low-cristobalite SiO₂(101) (single-silanol coverage: 4.9 nm⁻²), band of the bend of OH bonded to Si (mixed with the Si-O stretch of OH bonded to Si; motion of the slab's own bonds; the lower in wavenumber of 2 such; one mode per cell) at the reacting site after the step Y-O-H* + HfCl4 → Y-O-HfCl3* + HCl (earlier: YCp3 binds at O-H and loses Cp as CpH, then H2O replaces the grafted group's Cp with OH, releasing CpH (twice)), 1.6 nm² surface cell by r²SCAN+rVV10 (remark: not checked against measurements; one OH had gained or lost an atom beforehand, which the equation doesn't show; the product may have lower forms; less sure, as it couples to atoms that were held) -> IR band intensity per simulation cell (electric field along the surface normal) 17 km/mol